IGZO (InGaZnO4) in P2/m, pair made of a Sn dopant on an In site and an O interstitial (Sn_In–O_i), Ga and Zn ordered in rows, charge +1, C1 symmetry, atom: the defect's O, with 1 O, 1 Ga and 1 In as neighbours by DFT (r2SCAN) (remark: the structure may be metastable in r2SCAN) → single-atom (Einstein) wavenumber (stiffest axis, with all other atoms held) 723 cm-1, single-atom (Einstein) wavenumber (middle axis, with all other atoms held) 586 cm-1, single-atom (Einstein) wavenumber (softest axis, with all other atoms held) 198 cm-1